CdGa4As4Se (space group Cm), using the CdGa4P4Se cell parameters by HSE06 -> mean electron mass 0.09 m_e
C25H23NO (space group C2) by rVV10 (remark: doubtful) -> mean electron mass 1.91 m_e
C10H11NTe (space group P-1), P = 2 GPa by r2SCAN+D3(BJ) -> mean electron mass 1.67 m_e
Li2BaGeO4 (space group I-42m) by HSE06 -> mean electron mass 0.46 m_e
ZrSnSe2S2 (space group P-4) by r2SCAN -> mean electron mass 0.65 m_e
PbSrTi2O6 (space group P4/mmm), P = 4 GPa by PBEsol (remark: doubtful) -> mean electron mass 0.60 m_e
Nb2Ir2GaBi (space group I-42d), using the Nb2Co2GaBi cell parameters by r2SCAN (remark: doubtful) -> mean electron mass 0.22 m_e
C7H11NO4 (space group P21), at 2 GPa by rVV10 (remark: doubtful) -> mean electron mass 4.24 m_e